Calculated properties

Within r2SCAN+U, CeAsO3 in P21/m is found to have a distance to the convex hull of 21 meV atom⁻¹ and a volumetric mass density of 6.30 g/cm3.
Within r2SCAN meta-GGA, In12Ga6Bi in P-1 is found to have a bismuth electric field gradient (Vzz) of 33.7 ×10²¹ V/m², a bismuth electric field gradient (EFG) asymmetry parameter of 0.40, an absolute value of eQV_zz/h at the bismuth nucleus of 344 MHz and a maximum bismuth nuclear quadrupole resonance (NQR) frequency of 56.5 MHz.